formula; symmetry; method; result
C10H6N2O2; P-1, No. 2; HSE06; calculated band gap 2.64 eV
Sc2SiSe; Cmcm, No. 63; r²SCAN; "unscreened plasma energy of free electrons 3.00 eV; least unscreened plasma energy over polarisations 2.04 eV; lowest plasmon 17.71 eV; sunlight absorbed by an opaque piece 56 %; daylight through a 10 nm film 40 %; width of hyperbolic range 0.00 eV"